DFT results

* Ta5V5Si6 in Amm2, No. 38, neutral Ta vacancy defect (next to 5 Si, 6 Ta and 4 V), 32-atom supercell, elemental reference states: HSE (remark: doubtful: it includes the strain energy of another functional's geometry) defect formation enthalpy ΔH_f 3.1 eV
* Sc2HfB6 in P6/mmm, No. 191, neutral Hf on the Sc site, 27-atom supercell, elemental reference states: PET-MAD-S 1.6 (machine-learned potential) defect formation enthalpy ΔH_f -0.5 eV